Simulation summary

| Crystal | Space group | System | Functional | Cell volume per atom [Å³ per atom] |
|---|---|---|---|---|
| Sc<sub>4</sub>BSb<sub>2</sub> | I4/mmm, tetragonal | (100) in-plane biaxial strain of -1% | PBEsol | 20.9 |